First-principles data

chalcopyrite zinc tin antimonide (110), 8.9-Å-thick slab by HSEsol → E_vac − E_CBM 4.40 eV
cadmium telluride (CdTe), (110) face, 20.6-Å-thick slab by RPBE → E_vac − E_CBM 3.92 eV [expt.: CdTe (cubic, F-43m): electron affinity = 4.28 eV]
Al5P3As2 [Imm2], (100) surface, 4.0 Å film by HSE06@PBE → E_vac − E_CBM 3.44 eV
AlGaInSb3 (010) [#8], 13.3-Å-thick slab by r2SCAN meta-GGA → E_vac − E_CBM 3.95 eV
GeO4Sn (100) [#31], 9.3-Å-thick slab by DFT-LDA → E_vac − E_CBM 6.40 eV
GeSeSn2Te2 (11-20) [#156], 4.3-Å-thick slab by DFT (PBEsol) → E_vac − E_CBM 3.90 eV
Cs4CdAsP [R3m], (11-20) surface, 6.2 Å film by DFT (PBEsol) → E_vac − E_CBM 1.24 eV
platinum(IV) sulfide (PtS2) [#164], sheet, 2-layer slab by PBE+D3(BJ) → E_vac − E_CBM 4.71 eV